crystal; space group; theory; result
ThFeC; P42/mmc; r²SCAN; "ρ_calc 9.52 g/cc; electronic density of states at the Fermi level N(EF) 0.61 per eV per atom"
NaSr2GdTe4; I4/mmm; r²SCAN; "ρ_calc 5.12 g/cc; energy above the convex hull of competing phases 40 meV atom⁻¹; E_coh per atom 3.98 eV/atom"
Mn2SeS; R3m; r²SCAN; "ρ_calc 3.99 g/cc; energy above the convex hull of competing phases 8 meV atom⁻¹; E_coh per atom 4.01 eV/atom"
Li3FeSe2I2; P-4m2; r2SCAN+rVV10; "ρ_calc 3.84 g/cc; energy above the convex hull of competing phases 34 meV atom⁻¹; E_coh per atom 3.29 eV/atom"